DFT results

fergusonite LuNbO4 (space group C2/c), (1 1 0) face, 14.0 Å film | DFT-HSE06 | ionization energy 6.48 eV
cubic Ba2MgSeO6 (space group Fm-3m), (1 1 0) face, 8.4 Å film | DFT-r2SCAN | ionization energy 5.64 eV
monoclinic In2HfSe3 (space group P2_1/m), 2D sheet, 2 layers | DFT-HSE06 | ionization energy 4.20 eV
CaInBr3, (010)-oriented slab, about 14 Å thick | TASK | ionization energy 5.96 eV
tetragonal ZrPS (space group P4/nmm), (1 0 0) face, 7.1 Å film | DFT-PBEsol | ionization energy 4.96 eV
scheelite-type LiScF4, (0 0 1) face, 7.5 Å film | DFT-PBEsol | ionization energy 9.22 eV
monoclinic ordered GeS0.5Te0.5 (space group P2_1/m), (0 1 0) face, 10.0 Å film | DFT (LDA) | ionization energy 5.13 eV
rhombohedral ordered Hg0.4Zn0.6Se0.6Te0.4 (space group R3m), (11-20) face, 8.5 Å film | HSE12 | ionization energy 5.97 eV
monoclinic HfSn2S6 (space group C2/m), 2D sheet, 2 layers | rev-vdW-DF2 | ionization energy 6.74 eV
LaTl5S4 (space group C2/m), (100) surface, 16.6 Å film | DFT-PBEsol | ionization energy 4.76 eV
tetragonal Ga2SnTe (space group I-42d), (1 1 0) face, 8.7 Å film | DFT-r2SCAN | ionization energy 4.61 eV
CaMgSi2P4 (space group I-4), (100) surface, 15.8 Å film | optB88-vdW | ionization energy 5.60 eV
monoclinic BaAgVTe3 (space group P2_1/m), (0 1 0) face, 8.5 Å film | DFT-r2SCAN | ionization energy 4.44 eV
tetragonal Ga2GeSe (space group I-42d), (1 1 0) face, 4.0 Å film | DFT-HSE06 | ionization energy 5.54 eV
orthorhombic ordered SnS0.5Te0.5 (space group Pmc2_1), (0 1 0) face, 13.8 Å film | DFT-PBEsol | ionization energy 4.70 eV
trigonal K2SiH6 (space group P-3m1), (11-20) face, 7.9 Å film | HISS | ionization energy 4.76 eV
orthorhombic Sr2MgSb2 (space group Cmc2_1), (1 1 0) face, 9.2 Å film | TASK | ionization energy 2.88 eV
trigonal SrAg2Te2 (space group P-3m1), (10-11) face, 7.1 Å film | DFT (LDA) | ionization energy 4.54 eV
InSb2S4F, arsenic substitutional on antimony (5-fold site) in a sheet, 1 in 8 | HISS (remark: doubtful) | ionization energy 6.73 eV
BeZn3SeTe3 (space group Cm), (010) surface, 4.1 Å film | DFT-r2SCAN | ionization energy 6.01 eV
monoclinic ordered Hf0.25Zr0.25Ti0.5S2 (space group C2/m), 2D sheet, 2 layers | HSE06+D3 | ionization energy 6.64 eV
monoclinic ordered PtS1.25Te0.75 (space group Pm), 2D sheet, 1 layer | TASK (remark: doubtful) | ionization energy 4.97 eV
tetragonal ordered Cd0.6Zn0.4Te (space group I-4m2), (1 0 0) face, 4.5 Å film | HISS | ionization energy 6.07 eV
orthorhombic Y2BiSbO8 (space group Cmmm), (0 1 0) face, 3.6 Å film | DFT (LDA) | ionization energy 6.03 eV